Compound	Space group	Case	Method	Remark	Electron effective mass [electron masses]	experimental value
CaAg2SnS4	I-42m	-	DFT (PBEsol)	-	0.20	-
Li<sub>2</sub>N<sub>2</sub>C<sub>2</sub>SO	Pm	-	r2SCAN+D3(BJ)	-	1.61	-
AgCd<sub>2</sub>InSe<sub>4</sub>	Cm	-	HSE06 hybrid DFT	-	0.10	-
C<sub>7</sub>Cl<sub>9</sub>N	Fdd2	-	HSE06+D3(BJ)	doubtful	4.14	-
GeClBr	C2/m	-	r2SCAN+rVV10	-	0.46	-
orthorhombic BaTiO<sub>3</sub>	-	+5.4% shear strain between [001] and [010]	GLLB-SC	-	0.88	unstrained BaTiO3 (P4mm): electron mass 6.5 m_e
AuPF<sub>6</sub>	C2/c	-	HSE06 hybrid DFT	-	0.87	-
NaMg<sub>4</sub>PAs<sub>2</sub>	P4/mmm	-	HSE06 hybrid DFT	-	0.38	-
Na<sub>2</sub>AgBiS<sub>4</sub>	I-4	-	DFT (PBEsol)	doubtful: it relaxed to a cell whose proportions differ from the given one's by over 8%	0.19	-
Li<sub>2</sub>YScSe<sub>4</sub>	P2/m	-	LMBJ	doubtful	0.57	-
CaAg<sub>2</sub>S<sub>2</sub>	P-3m1	at 10 GPa	DFT (PBEsol)	-	0.18	-
Pb<sub>2</sub>CdZnSe<sub>4</sub>	P3m1	-	DFT (PBEsol)	-	0.54	-
UCdO4	R-3m	-	DFT-LDA	-	3.86	-
C<sub>6</sub>H<sub>12</sub>O<sub>6</sub>Re<sub>2</sub>S<sub>2</sub>	P-1	at 4 GPa	DFT-LDA	doubtful	1.99	-
Pb<sub>4</sub>Sb<sub>6</sub>S<sub>13</sub>	P1	at 0.5 GPa	r2SCAN+rVV10	-	0.35	-
alpha-AlH<sub>3</sub>	-	-	DFT-LDA	-	0.32	-
C<sub>2</sub>H<sub>5</sub>N<sub>3</sub>O<sub>3</sub>	Cc	at 1 GPa	DFT-LDA	-	2.14	-
ScBiGa2O6	P-3	-	r2SCAN meta-GGA	-	0.97	-
CdZn<sub>3</sub>S<sub>2</sub>Se<sub>2</sub>	Pmm2	-	r2SCAN meta-GGA	-	0.15	-
Al<sub>3</sub>N<sub>2</sub>As	Cmc2<sub>1</sub>	+2.25% biaxial strain in the (001) plane, other dimensions held	DFT-LDA	-	0.33	-
NaBrF6	R-3m	-	AM05	doubtful	1.77	-
TlPbI<sub>2</sub>Br	Pmmm	-	r2SCAN meta-GGA	-	0.61	-
CsTlPdSe<sub>2</sub>	Imm2	-	DFT (PBEsol)	-	0.55	-
InAl<sub>5</sub>P<sub>2</sub>As<sub>4</sub>	Cm	-	mBJ	doubtful	0.37	-